When monoclinic TaTi5C2 in Pm, no. 6 is calculated with PBEsol, the volume is 14.3 Å³ per atom.
When WC-type ZrSe in P-6m2 is calculated with MS1, the volume is 20.0 Å³ per atom.